DFT results

Compound	Case	Theory	Remark	Effective correlation energy U (charge 0) [eV]
threefold-coordinated C atom with one dangling bond and three Si neighbours, near the interface between SiO2 and the polar (0001) and (000-1) faces of 4H-SiC (model no. 2)	0.9 Å from the SiO2/4H-SiC(000-1) C-face interface (interface 2), on the 4H-SiC side	HISS	one site in one model; the same calculation in HSE06 failed its lab check	2.42